Computed values

formula	space group	system	theory	remark	result
Au2Ag7Ga2(010) surface	C2/m	slab thickness = 12.0 Å	r2SCAN+SOC	-	calculated band gap 0.00 eV
CaZrIr4Si4	P4/mmm	substitutional bismuth on the silicon site (site 2 of 2), 1-in-16 replacement	DFT (PBEsol)	-	substitution energy 3.07 eV
Cd4SnSe5(100) surface	I4/mmm	slab thickness = 6.0 Å	hybrid DFT (HSE06)	-	work function 4.50 eV
Zr4Si4Te2SeS	I4mm	-	DFT (PBEsol)	-	bulk modulus 90 GPa
Fe2Ni3Cu(110) surface	P4/mmm	slab thickness = 7.0 Å	DFT (r2SCAN)	-	net moment 1.35 μB/atom
stishovite (silica)	P4_2/mnm	(100) facet, slab thickness = 8.4 Å	hybrid DFT (HSE06)	-	mean distance to the nearest neighbour 1.723 Å; distance between the film's outermost nuclei 8.044 Å; shortest distance between two atoms 1.678 Å
BaAuIn3(100) surface	I4mm	slab thickness = 4.7 Å	DFT (r2SCAN)	-	surface energy 0.70 J/m2
CaZn3Ga(100) surface	I4mm	slab thickness = 4.2 Å	WC	-	work function 3.13 eV
RuNi	P3m1	(11-20) surface, 5.3 Å film	DFT (r2SCAN)	-	net moment 0.89 μB/atom
PtSTe	Pm	substitutional chlorine on the sulfur site (site 3 of 4), 1-in-16 replacement	HSEsol	-	density of states within about 0.4 eV of the Fermi level 0.240 states/eV per atom
Pd3As	P1	substitutional phosphorus on the arsenic site, 1-in-8 replacement	DFT (PBEsol)	-	substitution energy -0.51 eV
In4GaTe3Se2	C2/m	neutral gallium-on-selenium antisite, 30-site supercell	DFT (r2SCAN)	-	density of states within about 0.4 eV of the Fermi level 0.341 states/eV per atom
Ge6SSe4Te	P1	substitutional arsenic on the tellurium site, 1-in-4 replacement	DFT (PBEsol)	-	calculated gap between filled and empty levels 0.000 eV
Y5ScAl4	P4/mmm	(110) surface, 7.5 Å film	BEEF-vdW	-	work function 3.70 eV
Na5LaW4O16	I4_1/a	-	hybrid DFT (HSE06)	-	calculated widest gap near the Fermi level 6.475 eV; calculated gap between filled and empty levels 6.475 eV
PrAlH6	R-3m	(11-20) surface, 6.3 Å film	DFT (PBEsol)	-	net moment 0.25 μB/atom
ZrAg2In	P4mm	neutral zirconium-on-silver antisite (12-fold site), 32 atoms per supercell, pure elements as reference	PET-OMat-S (machine-learned potential)	-	defect formation energy 0.07 eV
Zr2Ge	I4/mcm	-	DFT (LDA)	-	density of states within about 0.4 eV of the Fermi level 0.607 states/eV per atom
Pb5SSe2Te2(100) surface	Immm	slab thickness = 8.8 Å	r2SCAN+SOC	doubtful: it includes the strain energy of another functional's geometry	surface energy 0.20 J/m2
CdHg2Zn2S5(11-20) surface	R3m	slab thickness = 6.0 Å	HSEsol+SOC	doubtful: it includes the strain energy of another functional's geometry	surface energy 0.38 J/m2
RhIn5	Pmma	neutral N interstitial, 24-atom cell, Rh-rich	r2SCAN+SOC	doubtful: it includes the strain energy of another functional's geometry	defect formation energy 1.10 eV
strontium nitride fluoride (Sr2NF)	Fd-3m	(001) facet, slab thickness = 5.3 Å	vdW-DF2	-	calculated smallest direct gap 0.262 eV
CdHgZn2Te4	Cm	-	DFT (PBEsol)	-	energy of formation -0.31 eV/atom
Ca3Pt7Zn2	C2/m	substitutional aluminum on the zinc site, 1-in-6 replacement	DFT (r2SCAN)	-	lattice constant a 9.485 Å; lattice constant b 5.476 Å; lattice constant c 8.965 Å; mean distance from the doped site to its 6 nearest neighbours 2.523 Å; change in volume per atom 0.095 %
Y4RuCu3(110) surface	P4/mmm	slab thickness = 7.2 Å	r2SCAN+SOC	-	density of states within about 0.2 eV of the Fermi level 0.766 states/eV per atom
Sr3Zn2Sn2(010) surface	Immm	slab thickness = 12.0 Å	hybrid DFT (HSE06)	doubtful: it includes the strain energy of another functional's geometry	surface energy 0.81 J/m2
MnAu3(0001) surface	P6_3/mmc	slab thickness = 9.4 Å	DFT (r2SCAN)	not the ground state	work function 4.78 eV
BaAuSn	P6_3/mmc	substitutional bismuth on the tin site, 1-in-8 replacement	DFT (r2SCAN)	-	lattice constant a 4.748 Å; lattice constant c 9.927 Å; mean distance from the doped site to its 3 nearest neighbours 2.844 Å; change in volume per atom 0.516 %
Ba2Pt6GaGe	R-3m	substitutional rubidium on the barium site, 1-in-6 replacement	r2SCAN+SOC	doubtful: it includes the strain energy of another functional's geometry	substitution energy 1.98 eV
ScNi4As2	P4_2/mnm	substitutional yttrium on the scandium site, 1-in-4 replacement	DFT (r2SCAN)	-	lattice constant a 7.089 Å; lattice constant c 3.714 Å; mean distance from the doped site to its 18 nearest neighbours 3.058 Å; change in volume per atom 1.338 %
In3Te4	R-3m	substitutional cobalt on the indium site (site 1 of 2), 1-in-12 replacement	rVV10	doubtful	substitution energy 0.98 eV
Mg8La	I4/mmm	(110) surface, 13.6 Å film	hybrid DFT (HSE06)	-	calculated band gap 0.00 eV